Computed values

- RhAgS$_{2}$ (No. 160): r2SCAN with spin–orbit coupling valence-band spin splitting 9 meV, spin splitting of the conduction band 13 meV
- CaRuN3 (P2/m): r2SCAN unscreened Drude plasma frequency ħω_p 2.64 eV, lowest bare plasma energy over all polarisations 1.98 eV, lowest plasmon frequency 8.42 eV, −ε′/ε″ (633 nm) 0.18, α$_{s}$ (opaque sample) 44 %, fraction of daylight transmitted by a 10-nm-thick film 27 %
- Ag$_{5}$Ge$_{2}$Te$_{7}$ (No. 5): r2SCAN+rVV10 Ge–Te nearest-neighbor distance 2.59 Å, Ag–Te nearest-neighbor distance 2.72 Å
- SnNi$_{3}$Mg$_{2}$ (No. 166): r2SCAN σ$_{abs}$/V for a small spherical nanoparticle in water at λ = 400–700 nm 21 μm²/μm³, σ$_{abs}$/V for a small spherical nanoparticle in water at λ = 700–1350 nm 5.0 μm²/μm³
- La3Ga4Cl (I4/mcm): r2SCAN σ$_{abs}$/V for a small spherical nanoparticle in water at λ = 400–700 nm 15 μm²/μm³, σ$_{abs}$/V for a small spherical nanoparticle in water at λ = 700–1350 nm 4.8 μm²/μm³
- In$_{3}$MgLa$_{5}$ (No. 193): r2SCAN unscreened plasma frequency 1.57 eV, RMS Fermi velocity 2.06 ×10⁵ m/s, product of resistivity and mean free path 44.1 ×10⁻¹⁶ Ω m², plasma frequency along the direction where it is lowest 1.43 eV, Drude plasma energy (maximum over directions) 1.83 eV, ρ × λ (best axis) 33.4 ×10⁻¹⁶ Ω m²
- Ca4Zn3F14 (P-62m): HSE06 theoretical VBM–CBM gap 7.51 eV
- Eu$_{2}$SrI$_{6}$ (No. 162): r2SCAN+rVV10 shifted to the HSE06 gap real part of the refractive index at 589 nm with the electric field perpendicular to c 1.89, n$_{c}$(589 nm) 1.86
- AlInAu$_{3}$ (No. 11): r2SCAN real relative permittivity (n² − k²) at 633 nm -22, imaginary dielectric function ε$_{2}$(633 nm) 19
- CrYTlBr$_{6}$ (No. 5): r2SCAN+U+rVV10 local magnetic moment on Cr 3.58 μB
- Ni$_{6}$FeMn (No. 123): r2SCAN mean Bader effective charge Q$_{B}$ of Mn 0.68 e, mean Bader effective charge Q$_{B}$ of Fe 0.52 e, mean Bader effective charge Q$_{B}$ of Ni -0.20 e
- C$_{6}$H$_{8}$CdI$_{2}$N$_{4}$ (No. 15): r2SCAN+rVV10 shifted to the HSE06 gap refractive index n$_{b}$ at 589 nm 1.85, n(589 nm) at 4° from the a axis 1.90, refractive index at 589 nm for light polarized nearly perpendicular to the ab plane 1.93
- Ni$_{5}$Ce$_{2}$C$_{3}$ (No. 127): r2SCAN modulus of rigidity (G) 54.6 GPa, E 146 GPa, Poisson ratio 0.34, crystal density 7.57 g cm⁻³, modulus of hydrostatic compression 146 GPa, universal elastic anisotropy (A$_{U}$) 0.97
- CoBiNaF$_{6}$ (No. 163): r2SCAN+U hull distance 43 meV per atom, crystal density 5.25 g cm⁻³, SOC-corrected formation energy -2.528 eV atom⁻¹
- PdRu$_{5}$Y$_{6}$ (No. 71): r2SCAN cell volume per atom 19.8 A^3/atom
- U$_{4}$P$_{3}$Se (No. 47): r2SCAN theoretical band gap in the presence of spin-orbit coupling 0.00 eV
- Cr$_{2}$PtMnO$_{8}$ (No. 65): r2SCAN+U Mn–O nearest-neighbor distance 1.88 Å, Cr–O nearest-neighbor distance 1.91 Å, Pt–O nearest-neighbor distance 1.94 Å
- Cu$_{3}$PdLa$_{2}$ (No. 69): r2SCAN EFG V$_{zz}$ (Pd) 8.87 ×10²¹ V/m², asymmetry parameter of the electric field gradient at Pd 0.16, Pd quadrupolar coupling constant C$_{Q}$ (absolute value) 142 MHz, Pd NQR frequency ν$_{NQR}$ (highest line) 42.3 MHz
- CsK2RhCl6 (Pmmn): r2SCAN+rVV10 mean Bader effective charge Q$_{B}$ of Cs 0.89 e, mean Bader effective charge Q$_{B}$ of K 0.88 e, mean Bader effective charge Q$_{B}$ of Rh 1.03 e, mean Bader effective charge Q$_{B}$ of Cl -0.61 e
- Ba2Y(BO3)2Cl (P21/m): r2SCAN shifted to the HSE06 gap n (λ = 589 nm, E at 37° to c) 1.72, refractive index n$_{b}$ at 589 nm 1.78, n(589 nm) at 30° from the a axis 1.79
- CuLuPbSeS$_{2}$ (No. 63): r2SCAN 6s orbital population per Pb atom (occupied states) 2.0, centroid of the occupied Pb 6s PDOS (E$_{VBM}$ = 0) -7.70 eV, 6p orbital population per Pb atom (occupied states) 1.4, 5d orbital population per Lu atom (occupied states) 2.0, 4f orbital population per Lu atom (occupied states) 14, centroid of the occupied Lu 4f PDOS (E$_{VBM}$ = 0) -4.74 eV
- Ag2HgSnSe2S2 (C2): r2SCAN+rVV10 shifted to the HSE06 gap n(0) 2.95, clamped-ion dielectric permittivity ε(∞) 8.70, index of refraction n for 589 nm light 3.03, long-wavelength birefringence 0.064, 589 nm birefringence 0.217, direct absorption edge (α = 1 μm⁻¹) 0.77 eV
- Cr$_{4}$Mo$_{3}$ (No. 139): r2SCAN E$_{f}$ 0.15 eV atom⁻¹
- CuCrN$_{4}$H$_{12}$O$_{4}$ (No. 15): r2SCAN+rVV10 theoretical VBM–CBM gap 1.79 eV
- WOF$_{3}$ (No. 19): HSE06 theoretical VBM–CBM gap 1.17 eV
- RuK$_{2}$ONI$_{5}$ (No. 62): r2SCAN+rVV10 m$_{e}$* 0.92 m_e
- CaPdAs2 (Cmcm): r2SCAN real relative permittivity (n² − k²) at 633 nm -4.7, imaginary dielectric function ε$_{2}$(633 nm) 9.6
- Ca6Sn2Ge (P-62m): r2SCAN EFG V$_{zz}$ (Sn) 3.04 ×10²¹ V/m², asymmetry parameter of the electric field gradient at Sn 0.00, EFG V$_{zz}$ (Ge) -6.71 ×10²¹ V/m², asymmetry parameter of the electric field gradient at Ge 0.00, Ge quadrupolar coupling constant C$_{Q}$ (absolute value) 31.8 MHz, Ge NQR frequency ν$_{NQR}$ (highest line) 5.30 MHz
- BiCaBa (No. 129): r2SCAN+rVV10 net magnetization 0.10 T, spin polarization of the density of states at the Fermi level 89 %
- Pd$_{6}$Ca$_{2}$SiB (No. 166): r2SCAN density of states at the Fermi level 0.35 per eV per atom
- Ba2PbAmO6 (P-1): r2SCAN effective electron mass along c* 0.29 m_e, electron effective mass at 3° from the b axis 1.8 m_e, electron effective mass m$_{e}$* at 3° from a 1.8 m_e
- AuPdCs$_{2}$O$_{4}$ (No. 38): r2SCAN E$_{f}$ -0.92 eV atom⁻¹